Calculated properties

r2SCAN+D4 predicts that monoclinic AgS (#12) has a calculated band-gap energy of 0.68 eV.